DFT results

Crystal & Symmetry & Case & Functional & Result \\
\hline
hexagonal Co5Al & P-62m & (10-10) face, film thickness 3.7 Å & DFT (PBEsol) & N(E) within ~0.2 eV of EF 1.054 states/eV per atom; spin polarisation near the Fermi level -60.67 %; largest local spin magnetic moment μ_spin 1.691 Bohr magnetons \\
rhombohedral YPt2Al & R-3m & (11-20) face, film thickness 8.7 Å & HSEsol & N(E) within ~0.2 eV of EF 0.462 states/eV per atom \\
PdCuSn2 & P-3m1 & (11-20) surface, 8.2 Å film & r2SCAN meta-GGA & N(E) within ~0.2 eV of EF 0.466 states/eV per atom \\
Ba2CoN2 & - & thin (001)-oriented layer, thickness ≈ 13 Å, indices referred to the ordered cell, O substituted for the outermost N & r2SCAN meta-GGA & N(E) within ~0.2 eV of EF 0.234 states/eV per atom; spin polarisation near the Fermi level -71.73 %; largest local spin magnetic moment μ_spin 1.734 Bohr magnetons \\
tetragonal FePt2Zn & P4/mmm & (110) face, film thickness 7.8 Å & HSE06 hybrid DFT & N(E) within ~0.2 eV of EF 0.270 states/eV per atom; largest local spin magnetic moment μ_spin 3.505 Bohr magnetons \\
Fe2PtNi4 & Cm & (010) surface, 5.1 Å film & r2SCAN meta-GGA & N(E) within ~0.2 eV of EF 0.809 states/eV per atom; spin polarisation near the Fermi level -60.22 %; largest local spin magnetic moment μ_spin 3.392 Bohr magnetons \\
rhombohedral Pd2Ni2Zn3 & R-3m & - & TM & N(E) within ~0.2 eV of EF 0.515 states/eV per atom \\
CoNiCu4 & R-3m & (11-20) surface, 5.7 Å film & DFT (PBEsol) & N(E) within ~0.2 eV of EF 1.131 states/eV per atom; spin polarisation near the Fermi level -45.78 %; largest local spin magnetic moment μ_spin 1.690 Bohr magnetons \\
tetragonal TaAuAl & P4/nmm & (001) face, film thickness 8.7 Å & r2SCAN+SOC & N(E) within ~0.2 eV of EF 0.422 states/eV per atom \\
tetragonal HfZr2NbN4 & P4/mmm & (110) face, film thickness 11.2 Å & SG4 & N(E) within ~0.2 eV of EF 0.338 states/eV per atom \\
rhombohedral Sc2Pd3Sn2 & R3m & (11-20) face, film thickness 6.8 Å & HISS & N(E) within ~0.2 eV of EF 0.383 states/eV per atom \\
rhombohedral NiTeS2 & R-3m & (11-20) face, film thickness 6.8 Å & HSE06 hybrid DFT & N(E) within ~0.2 eV of EF 0.428 states/eV per atom \\